silver tetracyanoborate (P4̄3m, cubic) by hybrid DFT (HSE06) => computed band-gap energy 6.0 eV
CoIr₅Ni₃ (P31m, trigonal) by DFT (r2SCAN) => computed band-gap energy 0.0 eV
TiAg (Pmma, orthorhombic), -2.4% (010) biaxial strain by PBEsol+DMFT => computed band-gap energy 0.0 eV
wurtzite InSb (P63mc), -4.5% biaxial strain in the (0001) plane, other dimensions held by hybrid DFT (HSE06) => computed band-gap energy 0.7 eV; vs experimental value: unstrained InSb (zincblende, F-43m): band gap = 0.17 eV (300 K)
TiIrZnAl (F-43m) by hybrid DFT (HSE06) => computed band-gap energy 0.7 eV
InGaTe₃ (Cmc2₁, orthorhombic) by HSE06+D3(BJ) => computed band-gap energy 0.9 eV
MgCd₃Hg₂S₆ (P3m1, trigonal) by r2SCAN+D3(BJ)-ATM+SOC => computed band-gap energy 0.8 eV
Mo4Cr (P-1) by hybrid DFT (HSE06) => computed band-gap energy 0.0 eV
magnesium telluride (R3m, rhombohedral) by B1WC => computed band-gap energy 3.2 eV; vs experimental value: MgTe (phase not stated): band gap = 3.49 eV
In₂Al₂PAs₃ (P4̄m2, tetragonal), with the lattice vectors of In₂Al₂PSb₃ by vdW-DF3-opt2 => computed band-gap energy 0.0 eV
ordered Al₀.₅In₀.₅O (I4mm, tetragonal), +1% uniaxial strain parallel to [110] by DFT (r2SCAN) => computed band-gap energy 2.8 eV
cadmium selenide (R3m, rhombohedral), -3% strain along [11̄00], no Poisson relaxation by optB88-vdW => computed band-gap energy 0.5 eV; vs experimental value: unstrained CdSe (phase not stated): band gap = 1.74 eV (bulk material)
TiCu₃ (Pmmn, orthorhombic), -1.5% uniaxial strain parallel to [100] by hybrid DFT (HSE06) => computed band-gap energy 0.0 eV
ordered HfS₁.₂₅Se₀.₇₅ (Pm, monoclinic) by r2SCAN+rVV10 => computed band-gap energy 1.0 eV
BaGaSi (P6̄m2, hexagonal), with the lattice vectors of BaCuSi by SG4 => computed band-gap energy 0.0 eV
cubic zinc(II) sulfide by hybrid DFT (HSE06) => computed band-gap energy 3.2 eV; vs experimental value: band gap = 3.67 eV (sphalerite)
Hf₂ZrVN₄ (Pmm2, orthorhombic) by PBEsol+DMFT => computed band-gap energy 0.0 eV
Li₂AgBiBr₆ (R3, rhombohedral) by HSE12s => computed band-gap energy 3.7 eV
KRbLaYTe₄ (P2/m, monoclinic) by HSE12s => computed band-gap energy 2.1 eV
SrClBr (R3̄m, rhombohedral), +0.5% (112̄0) biaxial strain by hybrid DFT (HSE06) => computed band-gap energy 5.9 eV
CsAuZnTe2 (Cmme) by hybrid DFT (HSE06) => computed band-gap energy 2.2 eV
SnPbSSe (Cm, monoclinic) by hybrid DFT (HSE06) (remark: doubtful: the cells may differ in a second way, such as a distortion that only some of them made, so their differences needn't come from the stated change) => computed band-gap energy 0.4 eV
TiZr₂Zn₃ (P4/mmm, tetragonal) by DFT-PBEsol => computed band-gap energy 0.0 eV
CsSrCO3F (P-6m2), +0.75% biaxial strain in the (11-20) plane by hybrid DFT (HSE06) => computed band-gap energy 6.0 eV
Nb₄Rh₄Sn₃Sb (P4̄3m, cubic), +1% (111) biaxial strain by hybrid DFT (HSE06) => computed band-gap energy 0.0 eV
Mg₂CdHgZn₂Te₆ (P2, monoclinic) by hybrid DFT (HSE06) => computed band-gap energy 1.1 eV
barium selenite (P2₁/m, monoclinic) by DFT (r2SCAN) => computed band-gap energy 4.3 eV
BaSrCuGa (R3m) by HSEsol => computed band-gap energy 0.0 eV
YIn2GaN4 (Pm) by MVS => computed band-gap energy 1.4 eV
Zn₂PBr (I4̄2d, tetragonal) by hybrid DFT (HSE06) => computed band-gap energy 2.8 eV
BeCd₂ZnS₄ (R3m, rhombohedral), -2.4% uniaxial strain parallel to [112̄0] by LAK => computed band-gap energy 2.3 eV
BaSrZn₄In₂Ga₂ (Amm2, orthorhombic), with the lattice vectors of BaSrMg₄In₂Ga₂ by HISS => computed band-gap energy 0.0 eV